Computed values

r²SCAN gives Zr8H9 in F-43m a formation energy of -0.44 eV per atom.